Calculated properties

* Ti₃NbSi₈ (Amm2): SevenNet-0 (machine-learned potential) bulk modulus 135 GPa
* Ba₃ZrSn₂O₉ (P4/mmm): MACE-MPA-0 (machine-learned potential) bulk modulus 137 GPa
* ordered AlSb₀.₅As₀.₅ (R3m), -1.6% biaxial strain in the (0001) plane: DFT (PBE) cell volume per atom 26.2 Å³ per atom
* ordered Al₀.₅Ga₀.₅Sb (P3m1): r2SCAN+D3(BJ)-ATM (remark: without LO-TO splitting) top zone-centre optical mode 324 cm-1
* A15 Nb₃Si: rSCAN density of states N(E) averaged over approximately EF ± 0.2 eV 1.280 states/eV per atom
* scandium orthoaluminate (ScAlO₃) (C2/m): DFT (PBEsol) (remark: doubtful) direction-averaged hole mass mh (harmonic mean) 2.215 m_0
* NbMoCSi (R3m), -2.4% biaxial strain in the (11-20) plane: r2SCAN meta-GGA cell volume per atom 13.4 Å³ per atom
* MoSSe (P6̄m2), +2.4% biaxial strain in the (0001) plane: PBE+D3(BJ) (remark: doubtful: the gap is so narrow that the bands may be inverted) electron effective mass m* 0.59 m_0